formula, space group, case, method, remark, result, measured
c-boron arsenide, -, "antimony at the boron position (SbB), 1/27 substitution", mBEEF, doubtful: it includes the strain energy of another functional's geometry, ΔE_sub 5.9 eV, -
SnS, P4/nmm, "(001) surface, 23.0 Å film", PBEsol, -, electron affinity (EA) 3.7 eV, "SnS (Pnma): electron affinity = 3.65 eV (single crystal, 300 K, XPS and IPES)"
Zr4NbN4, I4/m, "(100) surface, 10.6 Å film", HSEsol, -, calculated bandgap energy 0.0 eV, -
Hf4ZrSe8Te2, Cm, "sheet, 1 layer", HSE03, doubtful: this k-mesh is coarse for a metal, IP 5.3 eV, -
strontium lanthanum platinum phosphide SrLaPt2P2, "P-3m1, No. 164", "(11-20) surface plane, slab thickness = 6.2 Å", HISS, -, DOS near EF (about ±0.2 eV) 0.493 states/eV per atom, -
BaSbAsO6, "P312, No. 149", -, PBEsol, -, elastic constant C33 126.2 GPa; elastic constant C44 37.05 GPa; Poisson's ratio νH in the Hill approximation 0.303; vL (polycrystal) 5.515 km s⁻¹; vt (polycrystal) 2.931 km s⁻¹; Debye temperature ΘD from the average sound velocity 398.7 K, -
Ta5Mo4Co intermetallic, "P4/mmm, No. 123", "(110) surface plane, slab thickness = 4.5 Å", PBEsol, doubtful, DOS near EF (about ±0.2 eV) 1.259 states/eV per atom, -
TiRuAl2 intermetallic, "F-43m, No. 216", "scandium at the titanium position (ScTi), 1/16 substitution", PBEsol, -, ΔE_sub 0.5 eV, -